DFT results

Task: estimate the PBEsol result for Hg$_{6}$MgTe$_{7}$ (No. 160).
Answer: volume per atom 34 A^3/atom

Task: estimate the SOGGA result for AlSiAs (No. 8) (remark: doubtful).
Answer: mean high-frequency relative permittivity 11.39 and direction-averaged n(0) 3.376

Task: estimate the HISS result for Mg$_{4}$SSe$_{2}$Te (No. 25).
Answer: Debye temperature from elastic constants 260.5 K

Task: estimate the HSE06 result for Pb4CdS3Se2 (I4mm) (+0.75% biaxial strain in the (110) plane).
Answer: volume per atom 27 A^3/atom

Q: What does rigid-ion Morse (force field) give for SnSr$_{6}$O$_{8}$ (No. 225) (remark: without LO-TO splitting)?
A: The highest-frequency Γ mode without LO–TO splitting is 614 1/cm.

Q: What does LDA give for Ga4Al4TeSe7 (P3m1) (+2% uniaxial strain along [11-20], other dimensions held)?
A: The theoretical band-gap energy is 0.7 eV.

Q: What does PBEsol give for MoV$_{2}$TiSe$_{6}$ (No. 146) (remark: doubtful)?
A: The magnetic moment is 0.2 μB/atom.

Q: What does r2SCAN+D3(BJ) give for BiScKCsSe$_{4}$ (No. 10)?
A: The static dielectric constant κ is 20.

Task: estimate the MACE-MPA-0 (machine-learned potential) result for CdPb$_{6}$STe$_{6}$ (No. 160) (under biaxial strain of +1.5% in the (0001) plane, other dimensions fixed).
Answer: total energy per atom referenced to zero strain 4.097 meV/atom and average in-plane normal stress (+ tensile, − compressive) 1.266 GPa

Task: estimate the HSE06 result for LuMgNO (No. 51).
Answer: S-wave velocity of the polycrystalline material 2.909 km s⁻¹ and Debye temperature from elastic constants 405.1 K

Task: estimate the LDA result for Rb$_{4}$H$_{2}$ClBr (No. 10) (at a pressure of 6 GPa).
Answer: theoretical E$_{g}$ (direct) 3.271 eV

Task: estimate the rMS-RPBEl result for TaPt (P4/mmm).
Answer: DOS within ~0.2 eV of E$_{F}$ 0.518 states/eV per atom and average v$_{F}$ 6.687 10⁵ m/s